KCo2Se2 (I4/mmm), double counting: fixed, kelvin: 600 by PBEsol+DMFT at 600 K with a fixed double counting, paramagnetic -> DFT+DMFT mass enhancement factor 4.5, Sommerfeld parameter γ per f.u. in dynamical mean-field theory (DMFT) 83.1 mJ/(mol K²), largest long-lived local moment along one axis in paramagnetic DMFT 1.6 μ_B, highest DMFT-calculated instantaneous local moment along the quantization axis 1.92 μ_B